crystal; space group; system; theory; result; lab value
chalcopyrite copper indium selenide; I4̄2d, no. 122; -; r²SCAN; bulk modulus B 61 GPa; bulk modulus 48 GPa (chalcopyrite)
Ge3SiO8; C2; neutral Ge vacancy (site 2 of 2), 24-atom cell; r²SCAN; total magnetic moment per cell 4 Bohr magnetons; -
Ge2SSe; -; sheet, under -1.2% of biaxial strain in its plane; SCAN; ionization energy 4.70 eV; -
(001)-oriented rock-salt aluminium arsenide surface; -; 5.2 Å thick film; r²SCAN; E_surf 0.38 J m-2; -